crystal	space group	theory	result
Zr$_{2}$RhGa$_{3}$	Cm	DFT (r2SCAN)	stiffness coefficient c$_{11}$ 226 GPa; stiffness coefficient c$_{12}$ 107 GPa; stiffness coefficient c$_{13}$ 82.9 GPa; stiffness coefficient c$_{22}$ 198 GPa; stiffness coefficient c$_{23}$ 114 GPa; stiffness coefficient c$_{33}$ 199 GPa
ordered MgTe$_{0.8}$Se$_{0.2}$	P3m1	r²SCAN+rVV10	stiffness coefficient c$_{11}$ 59.1 GPa; stiffness coefficient c$_{12}$ 33.1 GPa; stiffness coefficient c$_{13}$ 28.1 GPa; stiffness coefficient c$_{33}$ 64.5 GPa; stiffness coefficient c$_{44}$ 11.5 GPa; stiffness coefficient c$_{14}$ -0.3 GPa